Calculated properties

PBEsol gives GdCoAl5 (P4/mmm) a transverse acoustic velocity vT in polycrystalline form of 3.892 km/s and a Debye temperature from elastic constants of 498.0 K.
r2SCAN predicts that MgGa₂Te₄ (I422) (at 6 GPa) has a theoretical bandgap of 0.00 eV.
PBEsol gives Ru₇Ge₃Si (P6̄m2) a mean density of states in a window of roughly ±0.4 eV centred on EF of 1.040 states/eV per atom, a spin polarisation near the Fermi level of -2.27 % and a largest single-site spin moment (m_max) of 0.500 μB.
PBEsol predicts that KBi2NbSe6 (C2/m) has a mean first-shell distance at the Se site of 3.029 angstrom.
MS0 gives Sc₄BiS₃ (I4/mmm) (+2% uniaxial strain along [110]) a mean density of states in a window of roughly ±0.2 eV centred on EF of 0.479 states/eV per atom.
MACE-MPA-0 (machine-learned potential) gives B2 CoSi (-4.5% biaxial strain in the (001) plane) an E(ε) − E(0) of 14.10 meV per atom and an average in-plane stress (tensile positive) of -5.031 GPa.
LDA predicts that Ca₂Au₂STeF₂ (P4mm) has an E_f of -1.96 eV per atom.
MACE-MPA-0 (machine-learned potential) gives Na₂TiWN₄ (I4̄) an incompressibility of 53 GPa.